{"formula": "gaseous SiMe(OMe)3", "case": "name: trimethoxy(methyl)silane", "xc": "ωB97M-V//ωB97X-D3(BJ)", "remark": "not checked against measurements", "first vertical ionization energy [eV]": 10.29, "adiabatic ionization energy [eV]": 9.50}
{"formula": "gaseous MoO2Cl2", "case": "name: dichlorodioxomolybdenum", "xc": "CCSD(T)//ωB97X-D3(BJ)", "remark": "not checked against measurements", "first vertical ionization energy [eV]": 12.18, "adiabatic ionization energy [eV]": 11.80, "vertical electron affinity [eV]": 1.81, "AEA [eV]": 2.57, "E(neutral) − E(anion) at the anion's equilibrium geometry [eV]": 2.97}
{"formula": "gaseous CrH2", "case": "name: chromium dihydride", "xc": "ωB97M-V//ωB97X-D3(BJ)", "remark": "not checked against measurements; spin-contaminated", "first vertical ionization energy [eV]": 8.74}
{"formula": "gaseous CoOF", "case": "name: fluorooxocobalt", "xc": "PBE0-D3(BJ)//ωB97X-D3(BJ)", "remark": "not checked against measurements; the double hybrid and the other functionals disagree", "first vertical ionization energy [eV]": 11.61}
{"formula": "gaseous Ta(NMe2)5", "case": "name: pentakis(dimethylamido)tantalum (PDMAT)", "xc": "PBE0-D3(BJ)//ωB97X-D3(BJ)", "remark": "not checked against measurements", "first vertical ionization energy [eV]": 6.69, "adiabatic ionization energy [eV]": 6.03}
{"formula": "gaseous IrCp(CO)(OH2)", "case": "name: aqua(carbonyl)(cyclopentadienyl)iridium", "xc": "r2SCAN-D4//ωB97X-D3(BJ)", "remark": "not checked against measurements", "first vertical ionization energy [eV]": 6.34, "adiabatic ionization energy [eV]": 6.24, "vertical electron affinity [eV]": 0.30, "adiabatic electron affinity (anion is a weakly bound complex of fragments) [eV]": 1.42, "E(neutral) − E(anion) at the optimised anion geometry (weakly bound fragments) [eV]": 2.13}
{"formula": "gaseous AlH", "case": "name: aluminium monohydride", "xc": "ωB97M-V//ωB97X-D3(BJ)", "first vertical ionization energy [eV]": 8.20, "adiabatic ionization energy [eV]": 8.20}
{"formula": "gaseous TiMeCl", "case": "name: chloro(methyl)titanium", "xc": "B2GP-PLYP-D3(BJ)//ωB97X-D3(BJ)", "remark": "not checked against measurements", "first vertical ionization energy [eV]": 7.63, "adiabatic ionization energy [eV]": 7.36}
{"formula": "gaseous Co(EtCp)2", "case": "name: bis(ethylcyclopentadienyl)cobalt", "xc": "PBE0-D3(BJ)//ωB97X-D3(BJ)", "remark": "the double hybrid and the other functionals disagree", "first vertical ionization energy [eV]": 5.42, "adiabatic ionization energy [eV]": 5.19}
{"formula": "gaseous AlMe2(NiPr2)", "case": "name: (diisopropylamido)dimethylaluminium", "xc": "PBE0-D3(BJ)//ωB97X-D3(BJ)", "first vertical ionization energy [eV]": 7.64}
{"formula": "gaseous Nb(NtBu)Br2", "case": "name: dibromo(tert-butylimido)niobium", "xc": "r2SCAN-D4//ωB97X-D3(BJ)", "remark": "not checked against measurements", "first vertical ionization energy [eV]": 7.78, "adiabatic ionization energy [eV]": 7.38, "vertical electron affinity [eV]": 1.40, "AEA [eV]": 1.71, "E(neutral) − E(anion) at the anion's equilibrium geometry [eV]": 1.90}
{"formula": "gaseous MoMeCl5", "case": "name: pentachloro(methyl)molybdenum", "xc": "ωB97M-V//ωB97X-D3(BJ)", "remark": "not checked against measurements", "first vertical ionization energy [eV]": 9.96, "adiabatic ionization energy (rearranged cation) [eV]": 6.66, "vertical electron affinity [eV]": 4.18}
{"formula": "gaseous TaCl5(NCMe)", "case": "name: (acetonitrile)pentachlorotantalum", "xc": "ωB97M-V//ωB97X-D3(BJ)", "remark": "not checked against measurements; far from the other functionals", "first vertical ionization energy [eV]": 10.33}
{"formula": "gaseous WBr6", "case": "name: tungsten hexabromide", "xc": "PBE0-D3(BJ)//ωB97X-D3(BJ)", "remark": "not checked against measurements", "first vertical ionization energy [eV]": 9.59, "adiabatic ionization energy (rearranged cation) [eV]": 8.83, "vertical electron affinity [eV]": 3.95, "AEA [eV]": 4.12, "E(neutral) − E(anion) at the anion's equilibrium geometry [eV]": 4.15}
{"formula": "gaseous GeF4(SMe2)", "case": "name: (dimethyl sulfide)tetrafluorogermanium", "xc": "B2GP-PLYP-D3(BJ)//ωB97X-D3(BJ)", "remark": "not checked against measurements", "first vertical ionization energy [eV]": 10.57, "adiabatic ionization potential (cation consists of loosely bound fragments) [eV]": 8.79, "adiabatic electron affinity (anion is a weakly bound complex of fragments) [eV]": 1.25, "E(neutral) − E(anion) at the optimised anion geometry (weakly bound fragments) [eV]": 3.97}
{"formula": "gaseous SiCl2(AsH3)", "case": "name: (arsine)dichlorosilicon", "xc": "CCSD(T)//ωB97X-D3(BJ)", "remark": "not checked against measurements", "first vertical ionization energy [eV]": 8.66, "adiabatic ionization energy [eV]": 7.89, "adiabatic electron affinity (anion is a weakly bound complex of fragments) [eV]": 1.18, "E(neutral) − E(anion) at the optimised anion geometry (weakly bound fragments) [eV]": 1.54}
{"formula": "gaseous ZrCl4(PH3)", "case": "name: tetrachloro(phosphine)zirconium", "xc": "PBE0-D3(BJ)//ωB97X-D3(BJ)", "remark": "not checked against measurements", "first vertical ionization energy [eV]": 10.16, "adiabatic ionization energy [eV]": 9.49, "vertical electron affinity [eV]": 1.06, "AEA [eV]": 1.49, "E(neutral) − E(anion) at the anion's equilibrium geometry [eV]": 1.92}
{"formula": "gaseous ZnCl2(PMe3)", "case": "name: dichloro(trimethylphosphine)zinc", "xc": "r2SCAN-D4//ωB97X-D3(BJ)", "remark": "not checked against measurements", "first vertical ionization energy [eV]": 8.84, "adiabatic ionization potential (cation consists of loosely bound fragments) [eV]": 8.39, "AEA [eV]": 0.47, "E(neutral) − E(anion) at the anion's equilibrium geometry [eV]": 1.69}
{"formula": "gaseous AsH(OMe)", "case": "name: hydrido(methoxo)arsenic", "xc": "r2SCAN-D4//ωB97X-D3(BJ)", "remark": "not checked against measurements", "first vertical ionization energy [eV]": 8.22, "adiabatic ionization energy [eV]": 8.04, "vertical electron affinity [eV]": 0.67, "AEA [eV]": 0.95, "E(neutral) − E(anion) at the anion's equilibrium geometry [eV]": 1.13}
{"formula": "gaseous MoO", "case": "name: molybdenum monoxide", "xc": "r2SCAN-D4//ωB97X-D3(BJ)", "remark": "not checked against measurements", "first vertical ionization energy [eV]": 7.72, "vertical electron affinity [eV]": 0.86}
{"formula": "gaseous InOF", "case": "name: fluorooxoindium", "xc": "ωB97M-V//ωB97X-D3(BJ)", "remark": "not checked against measurements", "first vertical ionization energy [eV]": 9.90, "adiabatic ionization energy [eV]": 9.68, "vertical electron affinity [eV]": 1.06, "AEA [eV]": 2.06}
{"formula": "gaseous SbH3", "case": "name: antimony trihydride", "xc": "ωB97M-V//ωB97X-D3(BJ)", "remark": "not checked against measurements", "first vertical ionization energy [eV]": 9.83, "adiabatic ionization energy [eV]": 9.27}
{"formula": "gaseous TeO2Br", "case": "name: bromodioxotellurium", "xc": "ωB97M-V//ωB97X-D3(BJ)", "remark": "not checked against measurements; spin-contaminated", "first vertical ionization energy [eV]": 10.60}
{"formula": "gaseous Ir(OH)3", "case": "name: trihydroxoiridium", "xc": "PBE0-D3(BJ)//ωB97X-D3(BJ)", "remark": "not checked against measurements", "first vertical ionization energy [eV]": 8.80, "adiabatic ionization energy [eV]": 8.60, "vertical electron affinity [eV]": 0.34, "AEA [eV]": 1.20, "E(neutral) − E(anion) at the anion's equilibrium geometry [eV]": 2.18}